Calculated properties

We ran RPBE//r2SCAN+rVV10 on the etch step (*Ge)SiHCl2 + HF(g) → *GeH + SiHCl2F(g) (HF breaking the last Si-Ge back bond) on Ge(111) with a single hydrogen atom chemisorbed on each first-layer germanium atom (simulation cell of 1.25 nm²) (remark: r2SCAN+rVV10 missed its lab check on barriers) and found that its activation energy from the adsorbed state is 1.54 eV, its ΔE‡ measured from the separated reactants is 1.52 eV and its ΔE‡_rev (adsorbed products → TS) is 2.58 eV.

When the reaction O-SiH2(NEt2)* + OH → O-SiH2(OH)* + NEt2 (ligand's substitution by a radical; following O-H* + SiH2(NEt2)2 → O-SiH2(NEt2)* + HNEt2; the grafted Si is bonded to one O of the surface) on OH-terminated α-cristobalite SiO2(101), 4.9 single SiOH/nm² (A = 1.63 nm² per surface cell) is calculated with r2SCAN+rVV10 (remark: not checked against measurements; no saddle was found), the activation barrier relative to the start of the reaction pathway is 0.00 eV and the overall reaction barrier, maximum energy rise from any state to a subsequent state, including product desorption is 0.78 eV.

When the reaction HCl(g) → Cl* + H* (dissociative adsorption; Cl goes to the In adatom and H to the In rest atom) at an adatom and the nearest rest atom (bare In and bare In) on clean InN(0001) 2x2, In adatom model (A = 1.30 nm² per surface cell) is calculated with RPBE//r2SCAN+rVV10 (remark: r2SCAN+rVV10 missed its lab check on barriers; a barrierless path may exist; the path was followed in a higher electronic state; the surface has already gained unpaired spins), the activation energy from the adsorbed state is 0.17 eV.

We ran r2SCAN+rVV10 on the etch step (*Si)SiI3 + HI(g) → *SiH + SiI4(g) (HI breaking the last Si-Si back bond; once the site has reacted with 2 HI) on Si(111) with a single hydrogen atom chemisorbed on each first-layer silicon atom (simulation cell of 1.15 nm²) (remark: this method missed its lab check on barriers; a lower path may exist; other bonds change too) and found that its activation energy from the adsorbed state is 1.63 eV, its ΔE‡ measured from the separated reactants is 1.38 eV and its effective barrier (largest energy rise from an earlier to a later state along the pathway, including desorption) is 1.63 eV.

We ran HSE06-D3(BJ)//r2SCAN+rVV10 on the reaction O-H* + SiH2Cl2 → O-SiH2Cl* + HCl (first ligand exchange) on hydroxylated α-Al2O3(0001) surface with 5.1 nm⁻² terminal and 5.1 nm⁻² bridging OH (in-plane supercell area of 1.37 nm²) (remark: r2SCAN+rVV10 missed its lab check on barriers; the saddle covers only part of the step) and found that its forward barrier relative to the initial state of the path is 0.20 eV, its E(TS) − E(separated reactants) is -0.34 eV, its ΔE‡_rev (from an intermediate) is 0.45 eV and its effective barrier with desorption included (largest climb from any state to a later one along the reaction path) is 0.20 eV.

When the reaction CH3* + H* → CH4(g) (recombinative desorption) at two neighbouring rebonded atoms at a step's foot (Si-CH3 and Ge-H) on otherwise H-covered Si(001)-(2×1) with SB steps (rebonded) (A = 4.73 nm² per surface cell) is calculated with RPBE//r2SCAN+rVV10 (remark: r2SCAN+rVV10 missed its lab check on barriers; a state with two lone dangling bonds may have a lower, spin-polarized form), the reaction barrier is 2.54 eV and the ΔE‡_rev (adsorbed products) is 1.12 eV.

When the reaction C3H8(g) → CH(CH3)2* + H* (dissociative adsorption; CH(CH3)2 goes to the Ga atom and H to the N atom) at two top atoms that face each other across a trough (bare Ga and bare N) on bare GaN(10-10) (A = 1.32 nm² per surface cell) is calculated with ωB97M-V//r2SCAN+rVV10 (remark: r2SCAN+rVV10 missed its lab check on barriers), the activation energy from the adsorbed state is 0.96 eV, the apparent barrier referenced to separated reactants is 0.44 eV, the reverse activation barrier Ea(rev) is 1.62 eV and the effective energy barrier (largest climb from any state to any later state on the path) is 0.96 eV.

When the reaction N-H* + In(NMe2)3 → N-In(NMe2)2* + HNMe2 (first ligand exchange) on β-Si3N4(0001) with 6.0 NH2 and 6.0 NH per nm² (1.50 nm² cell) is calculated with HSE06-D3(BJ)//r2SCAN+rVV10 with a ωB97M-V cluster correction (remark: r2SCAN+rVV10 missed its lab check on barriers), the activation energy from the adsorbed state is 0.64 eV, the E(TS) − E(separated reactants) is -0.89 eV, the ΔE‡_rev (adsorbed products → TS) is 1.04 eV and the effective barrier with desorption included (largest climb from any state to a later one along the reaction path) is 0.64 eV.